TASK predicts that an O vacancy near the interface of amorphous Al2O3 on the (001) surface of bixbyite In2O3 (0.1 Å deep in the a-Al2O3 layer measured from interface 1, bonded to 2 Al and 2 In) (remark: one site in one model; shallow levels aren't counted; a nearby site is lower; a lower state of another sort isn't counted; includes a wider rearrangement of the stack; a lower structure may be missing) has a net charge of the most stable defect state at E_F − E_V = 0 in bixbyite In2O3 of 2 e and a thermodynamically stable charge state q at E_F = E_c of bixbyite In2O3 of 0.00 e.